According to r2SCAN+rVV10, tetragonal (P4mm) PbTiO3(001) sandwiched between RuO2-terminated SrRuO3(001) electrodes under short-circuit conditions (17 cation monolayers, PbO terminal planes, cubic perovskite SrRuO3 electrodes strained in-plane to the film, atomically sharp single-domain model, top-interface terminal cations all replaced by Ca, polarization directed toward the top interface, plane numbering from the opposite (bottom) interface) (remark: not checked against measurements) has a polar cation–anion off-centring along the film normal in cation layer 13 of 0.28 Å, a polar cation–anion off-centring along the film normal in cation layer 14 of 0.23 Å, a polar cation–anion off-centring along the film normal in cation layer 15 of 0.30 Å, a polar cation–anion off-centring along the film normal in cation layer 16 of 0.18 Å and a polar cation–anion off-centring along the film normal in cation layer 17 of 0.36 Å.